DFT results

Compound, Case, Functional, Remark, Minimum Ta-Ni distance between adsorbate Ta and surface Ni [Å]
"TaF5/NiSi(010) adsorption system, bare substrate, Pnma axes with b < a and b < c", "undissociated, 0.89 molecules/nm²", vdW-DF2, "partly dissociated, with a bond stretched by over 18%; the thin slab distorts; at best metastable, as a reacted form is lower in r2SCAN+rVV10", 2.71
TaF5 adsorbed at the bare (110) facet of NiAl, "undissociated, 1.08 molecules/nm²", rev-vdW-DF2, -, 2.50